Calculated properties

A surface Ti atom (bonded to 5 O, and to F of the adsorbate; 0.9 Å below the adsorbate-free surface's top heavy atom; one of 2 alike) beside reacted hexafluorobutadiene (rearranged) on clean (101)-oriented anatase-type TiO2 surface (coverage 0.86 × 10¹⁴ cm⁻²) was studied in r2SCAN+rVV10 (remark: other products may be lower), where its shortest Ti-O bond distance equals 1.78 Å, its longest Ti–O bond equals 2.02 Å and its Ti(surface)-F(adsorbate) bond distance equals 2.55 Å.